Simulation summary

r2SCAN predicts that AlCMo [P4/nmm, No. 129] has a volume of 12.6 Å^3/atom.